First-principles data

Formula  System  Theory  Remark  Shortest bond from adsorbate O to surface Ti [Å]
TiN(111) with 1 ML O on the next N sites, H on 1/3 of the O, and adsorbed O3  non-dissociative adsorption, θ = 1.08 nm⁻²  rev-vdW-DF2  an idealized termination; at best metastable, as a reacted form is lower in r2SCAN+rVV10; a bond of the surface opens  1.93